Computed values

LDA predicts that zirconium(IV) bromide in No. 13 (biaxially strained by +3% in the (001) plane) (remark: doubtful) has an electron effective mass of 2.20 m0.

LDA predicts that PbZnO2 in P4mm (+2.4% uniaxial strain along [110]) has an electron effective mass of 0.70 m0.

rev-vdW-DF2 predicts that a 2D slab of Ge4SSeTe2 (remark: doubtful) has an electron effective mass of 0.40 m0.

PBE+D3 predicts that ordered InSe0.5S0.5 in No. 187 has an electron effective mass of 0.08 m0.

r2SCAN gives La3AgGeS7 in No. 173 (biaxially strained by -2% in the (0001) plane) (remark: doubtful) an electron effective mass of 0.91 m0.

AM05 predicts that Na3In2Cl5 in No. 12 (remark: doubtful) has an electron effective mass of 0.73 m0.

rev-vdW-DF2 gives Sn2SeTe in Pmn21 (remark: doubtful: the gap is so narrow that the bands may be inverted) an electron effective mass of 0.19 m0.

PBE gives YGaN2 in No. 115 an electron effective mass of 0.23 m0.

LDA gives 10H-zinc monosulfide (biaxially strained by +3% in the (10-10) plane) an electron effective mass of 0.14 m0. As measured, unstrained ZnS (phase not stated) has an electron mass of 0.28 m_e (300 K).

PBEsol gives CdSnGe2O7 in C2 (-2% uniaxial strain along [100]) an electron effective mass of 0.24 m0.

PBE gives SrCaHf2O6 in No. 123 (at a pressure of 3 GPa) an electron effective mass of 0.50 m0.

r²SCAN+D3(BJ)-ATM gives lisitsynite (KBSi2O6) (at a pressure of 3 GPa) an electron effective mass of 0.52 m0.

SCAN predicts that plumbous fluoride in No. 225 has an electron effective mass of 0.73 m0.

PBE gives WMoO6 in P4/n (remark: doubtful) an electron effective mass of 0.25 m0.

r2SCAN gives GeSiO4 in P2/c (+1% biaxial strain in the (001) plane) an electron effective mass of 0.32 m0.

PBE predicts that ordered GaP0.4As0.6 in No. 160 has an electron effective mass of 0.04 m0.

PBEsol gives ordered Ge0.2Si0.8 in No. 160 an electron effective mass of 0.27 m0.

r²SCAN+D3(BJ)-ATM gives V2Mo2O11 in No. 166 an electron effective mass of 0.70 m0.

PBE+D3(BJ) gives W3MoSe6Te2 in Pm (remark: doubtful) an electron effective mass of 0.63 m0.

PBEsol gives YSc2Al3N6 in No. 38 an electron effective mass of 0.37 m0.

r2SCAN gives LaYSc2O6 in No. 8 (uniaxial strain ε = +0.75% along [100]) an electron effective mass of 1.40 m0.

r2SCAN predicts that MgCdZnO3 in No. 156 (biaxially strained by -1% in the (11-20) plane) has an electron effective mass of 0.24 m0.

PBEsol+D3 gives CdZnS2 in P3m1 (+4.5% biaxial strain in the (11-20) plane, other dimensions held) an electron effective mass of 0.12 m0.

WC predicts that zinc-blende AlAs in F-43m has an electron effective mass of 0.32 m0. Experimentally, it has an electron mass of 0.35 m_e (zincblende, 300 K).

LDA predicts that diniobium pentoxide in No. 55 has an electron effective mass of 0.98 m0. Measurements on Nb2O5 (phase not stated) find an electron mass of 3 m_e (density-of-states).

PBEsol gives ordered In1.5Al0.5O3 in No. 146 an electron effective mass of 0.19 m0.

r²SCAN+rVV10 gives ordered CdSe0.25Te0.75 in No. 25 an electron effective mass of 0.08 m0.

r2SCAN predicts that CsCu2Cl3 in Cmcm (+1.5% biaxial strain in the (001) plane) has an electron effective mass of 0.43 m0.

PBEsol gives InGa2AlO6 in No. 146 an electron effective mass of 0.25 m0.

PBEsol gives PbCdTe2 in No. 156 an electron effective mass of 0.30 m0.

PBE predicts that potassium hexabromoselenate(IV) in No. 225 (under uniaxial strain of +2% in the [111] direction, other dimensions fixed) (remark: doubtful) has an electron effective mass of 0.41 m0.

r2SCAN gives KSbO3 in R-3 an electron effective mass of 0.45 m0.